First-principles data

With ωB97M-V//ωB97X-D3(BJ), we obtain for the gas-phase dissociation ZnEt(OEt)⁺ → Zn(OEt) + C2H5⁺ (remark: not checked against measurements) a D(0 K) of 2.18 eV. With r²SCAN, we obtain for WC (#187) (WC-type, (0001)[1-100] shear, other stress components relaxed) a W-C bond length (most elongated bond of this type) under a shear strain of 0% of 2.199 Å, a W-C bond length (most elongated bond of this type) under a shear strain of 1.4% of 2.215 Å, a W-C bond length (most elongated bond of this type) under a shear strain of 3.5% of 2.240 Å, a W-C bond length (most elongated bond of this type) under a shear strain of 7% of 2.287 Å, a W-C bond length (most elongated bond of this type) under a shear strain of 10.5% of 2.347 Å and a W-C bond length (most elongated bond of this type) under a shear strain of 12.2% of 2.388 Å. With LAK, we obtain for Y3Ir (Pnma) (r2SCAN structure, axes c < a < b) a specific Sharvin conductance, (111) plane of 0.245 ×10¹⁵ S/m². Calculations on (benzene)(1,3-cyclohexadiene)ruthenium adsorbed on pristine Ru(0001) (in-plane cell area 1.01 nm²) with r²SCAN+rVV10 (remark: crowded by its periodic images; the adsorbed molecule has a nearly broken bond) yield a change in surface dipole moment per simulation cell upon adsorption (positive when its positive end faces outward) of 0.83 e Å, an adsorption-induced work function change of -1.53 eV, a ΔE_ZPE of adsorption of -0.16 eV and an entropy change upon adsorption within the harmonic approximation, T = 250 °C, p = 1 bar of -228 J/(mol K).